Simulation summary

| Formula | Case | Method | Remark | Result |
|---|---|---|---|---|
| bare Ru(0001) | reaction HfCp(NMe2)3 → C11H22HfN3* + H* (by C-H scission; HfCp(NMe2)3 = (cyclopentadienyl)tris(dimethylamido)hafnium) at a full inhibitor layer of acetic acid (bound by AcOH → C2H3O2* + ½ H2; 7.6 per nm²), less one molecule per cell,, 1.57 nm² cell | r2SCAN+rVV10 | not checked against measurements; a product has no bond to the surface, and might desorb | reaction energy (from the separated reactants to the adsorbed products) 0.26 eV |
| the reaction SiH4* → SiH3* + H* on Ni/Si-terminated NiSi(111) | - | RPBE//rev-vdW-DF2 | not checked against measurements | reaction energy (each species adsorbed separately) -1.19 eV |
| the reaction SiF2I* → SiFI* + F* on Si/Ti-terminated C54-TiSi2(131) (axes a < b < c) | - | optB88-vdW//rev-vdW-DF2 | not checked against measurements | reaction energy (each species adsorbed separately) -0.52 eV |
| amorphous HfO2 with 6.7 OH per nm² | reaction O-H* + Ru(tmm)(CO)3 → O-Ru(CO)3(tmm·H)* (Ru(tmm)(CO)3 = tricarbonyl(trimethylenemethane)ruthenium) at a full inhibitor layer of acetylacetone (enol) (bound by Hacac + OH* → C5H7O2* + H2O; 3.3 per nm²), less one molecule per cell,, 1.19 nm² cell | r2SCAN+rVV10 | not checked against measurements; one patch of a glass that a learned potential made | reaction energy (from the separated reactants to the adsorbed products) 0.71 eV |
| CHCHO(ads) → C₂H₂(ads) + O(ads) on the Ni(111) surface | - | rev-vdW-DF2 | not checked against measurements | reaction energy (each species adsorbed separately) -0.75 eV |
| CNH₂(ads) → CNH(ads) + H(ads) on the Co(0001) surface | - | r2SCAN+rVV10//rev-vdW-DF2 | not checked against measurements | reaction energy (each species adsorbed separately) 0.07 eV |
| surface reaction Al(CH₃CH(CH₃)O)(CH₃)(ads) → Al(CH₃)(ads) + CH₃CH(CH₃)O(ads) on Al-terminated γ-TiAl(110) | - | optB88-vdW//rev-vdW-DF2 | this method puts whole depositions too far uphill | reaction energy (each species adsorbed separately) 0.21 eV |
| amorphous Si2N2O with 1.7 NH2, 3.4 OH and 3.4 NH per nm² | reaction NH2* + H2O2 → OOH* + NH3 (surface group's replacement), 1.18 nm² cell | RPBE//r2SCAN+rVV10 | not checked against measurements; its edge-sharing tetrahedra may be unusually reactive; one patch of a glass that a learned potential made | reaction energy (from the separated reactants to the separated products) -0.38 eV; reaction energy (from the separated reactants to the adsorbed products, before desorption) -0.43 eV; desorption energy of the gaseous product 0.05 eV |
| methylated amorphous SiO₂ as a model for SiOCH, with 2.8 Si–CH₃ nm⁻² and 1.4 OH nm⁻² | reaction O-H* + Ru(cymene)(chd) → O-Ru(cymene)(chd·H)* (Ru(cymene)(chd) = (1,3-cyclohexadiene)(p-cymene)ruthenium) at a full inhibitor layer of bis(dimethylamino)dimethylsilane (bound by SiMe2(NMe2)2 + H* → SiC4H12N* + C2H7N; 0.7 per nm²), 1.45 nm² cell | ωB97M-V//r2SCAN+rVV10 | not checked against measurements; one patch of a glass that a learned potential made; the slab may have a lower form | reaction energy (from the separated reactants to the adsorbed products) -0.63 eV |
| CH₂NC(CH₃)NC(ads) → CHNC(CH₃)NC(ads) + H(ads) on the Rh(111) surface | - | RPBE//rev-vdW-DF2 | not checked against measurements | reaction energy (each species adsorbed separately) -0.19 eV |
| the reaction ring-C6* → chain-C6* on Si-terminated MnP-type RhSi(011) (axes b < a < c) | chain-C6: a chain of bare carbon atoms, ring-C6: a ring of bare carbon atoms | r2SCAN+rVV10//rev-vdW-DF2 | not checked against measurements | reaction energy (each species adsorbed separately) -0.94 eV |
| IrCl₃(a) + H(a) → IrCl₂(a) + HCl(a) step at the silicon-terminated (011) plane of IrSi (indexed with b < a < c) | - | rev-vdW-DF2 | this method puts whole depositions too far uphill; a bond is so stretched that an adsorbate may be little more than its pieces | reaction energy (each species adsorbed separately) 0.42 eV |